DFT results

Crystal  Symmetry  Theory  Result
Ba8As3PBr4  R-3m  r²SCAN+rVV10 shifted to the HSE06 gap  static refractive index n(0) 2.36; ion-clamped dielectric constant 5.55; index of refraction at 589 nm 2.72; long-wavelength birefringence 0.024; double refraction for 589 nm light 0.029; direct-transition absorption onset at α = 1 × 10⁴ cm⁻¹ 1.80 eV
cobalt iron chromium oxide CoFeCrO4  P4_122, #91  r²SCAN+U  shear modulus G 72.6 GPa; Young modulus 193 GPa; transverse contraction ratio 0.33; mass density 5.17 g/cm3; B 190 GPa; universal elastic anisotropy (AU) 0.44
thallium holmium selenide TlHoSe2  R-3m, #166  r²SCAN+rVV10  ΔHf -1.61 eV/atom
BiCrTeO6  P-31c, #163  r²SCAN+U  K0 151 GPa
Tl2AuAsS4  P21/m  r²SCAN+rVV10  Bader volume averaged over Tl sites 29.1 Å^3; Bader volume averaged over Au sites 24.9 Å^3; Bader volume averaged over As sites 14.0 Å^3; Bader volume averaged over S sites 26.3 Å^3
arsenic monoselenide (AsSe)  P-3m1, #164  r²SCAN+rVV10  average partial charge on arsenic by Bader partitioning 0.41 e; average partial charge on selenium by Bader partitioning -0.41 e
GeF2  Pnma  r²SCAN+rVV10  Pugh ratio (K/G) 1.40; longitudinal sound velocity vL 3.13 km s⁻¹; transverse acoustic velocity 1.89 km s⁻¹; average elastic wave velocity vm 2.09 km s⁻¹; Debye temperature 250 K; lower limit of lattice thermal conductivity 0.62 W m⁻¹ K⁻¹
KSn2Br5  I4/mcm  r²SCAN+rVV10  average partial charge on potassium by Bader partitioning 0.86 e; average partial charge on tin by Bader partitioning 1.18 e; average partial charge on bromine by Bader partitioning -0.65 e
SrCr(AsO4)2  C2/m, #12  r²SCAN+U  net magnetic moment μ 0.00 μ_B/atom
ordered ScTe0.5S0.5  P6_3/mmc, #194  r2SCAN  ΔHf -1.76 eV/atom
InGa5Sn  P4/mmm  r2SCAN  width of the photon-energy range with hyperbolic dispersion 0.00 eV; mean interband ε″ (800–2500 nm) 89
Bi3PS3  P2_1/m, #11  HSE06  computed minimum direct energy gap 0.84 eV; computed band gap including spin-orbit coupling 0.09 eV; computed direct band gap with SOC 0.09 eV